DFT results

At the ωB97X-D3(BJ) level, gaseous Co(CO)2(NO)(PMe3)⁺ (doublet, cation of: dicarbonyl(nitrosyl)(trimethylphosphine)cobalt) shows a Hirshfeld spin population on coordinated NO of -0.63 and a spin population on PMe₃ (Hirshfeld) of 0.02.